Computed values

Q: What does GGA-PBEsol give for the Hf-Pd-Zn compound HfPdZn2 [F-43m]?
A: The frequency of the lowest Γ-point optical mode (negative values denote imaginary frequencies) is 127.1 cm-1.

Q: What does r²SCAN give for the Ta-Mo compound Ta4Mo3 [R-3m] (at the lattice parameters of V4Mo3)?
A: The basal-plane ρ_e-ph at room temperature is 4.012 μΩ-cm, the e-ph resistivity at room temperature (I ∥ c) is 4.132 μΩ-cm, the λ is 0.248 and the electron mean free path (EMFP) at room temperature is 18.85 nm.

Task: estimate the HSE result for SiO2 [C2] ((010) in-plane biaxial strain of -0.8%).
Answer: frequency of the lowest Γ-point optical mode (negative values denote imaginary frequencies) 34.85 cm-1

Task: estimate the WC result for Ba2NiSi3 (barium nickel silicide) [Pmm2].
Answer: calculated VBM–CBM gap 0.0 eV

Q: What does GGA-PBEsol give for Mg3Y3AgSi2 (magnesium yttrium silver silicide) [P-62m] (remark: doubtful)?
A: The basal-plane ρ_e-ph at room temperature is 111.3 μΩ-cm, the e-ph resistivity at room temperature (I ∥ c) is 25.84 μΩ-cm, the λ is 0.156 and the electron mean free path (EMFP) at room temperature is 10.85 nm.

Task: estimate the GGA-PBEsol result for NaLiH4O2BrI [Pm] (pressurized to 8 GPa).
Answer: low-frequency dielectric constant 6

Task: estimate the GGA-PBEsol result for CdHg2ZnTeS3 [Amm2] (+4.5% [010]/[001] shear strain).
Answer: E_strained − E_unstrained 4.508 meV atom⁻¹ and shearing stress (τ) 1.249 GPa

Task: estimate the GGA-PBEsol result for SnGe5 (tin germanide) [P3m1].
Answer: frequency of the lowest Γ-point optical mode (negative values denote imaginary frequencies) 44.02 cm-1

Q: What does PET-OMat-S (machine-learned potential) give for the Pd-Ni-Sn compound PdNiSn4 [P4/mmm] (pressurized to 6 GPa)?
A: The volume per atom is 21 Å3/atom.

Q: What does GGA-PBEsol give for Mg4MnSe2Te3 [Imm2] (remark: not the ground state)?
A: The volume per atom is 30 Å3/atom.

Measurements on SiSSe (phase not stated) at ambient pressure find a density of 2.63 g/cm³ (orthorhombic, shock-synthesised).
Q: What does HSE06+D3 give for SiSSe [Ima2] (pressurized to 8 GPa)?
A: The cell parameter a is 5.485 Å, the unit cell dimension b is 8.302 Å, the lattice parameter c is 5.339 Å, the density is 3.801 g cm⁻³, the mean nearest-neighbour (NN) spacing is 2.151 Å and the shortest S–neighbor distance in the first coordination shell is 2.108 Å.

Task: estimate the HSE result for Cs2AuBr (cesium gold bromide) [Fm-3m].
Answer: calculated VBM–CBM gap 3.7 eV